DFT results

[ωB97X-D3(BJ)] transition state of the gas-phase protolysis TaH3Cp2 + N2H4 → TaH3(NH2NH)Cp + CpH, reaction path with spin multiplicity 1: Ta···C separation in the bond undergoing cleavage = 2.96 Å, Mayer bond order for the Ta-C bond being cleaved = 0.37, H···N separation in the bond undergoing cleavage = 1.44 Å, Mayer bond order for the H-N bond being cleaved = 0.31, forming Ta–N bond length = 2.15 Å, MBO of the forming Ta–N bond = 1.15